bare Mo(100) following hydrogen adsorption, 20.2 × 10¹⁴ cm⁻² H added, lateral cell area of 0.79 nm²; r²SCAN+rVV10 (remark: from a provisional projection; r2SCAN+rVV10's magnetism here may be an artefact); mean ICOHP of the intact Mo–Mo back bonds before modification, for surface Mo bonded to 4 H of the added atoms: -2.18 eV; bond-averaged ICOHP for intact back bonds from surface Mo with 4 added H to neighboring Mo, after modification: -1.63 eV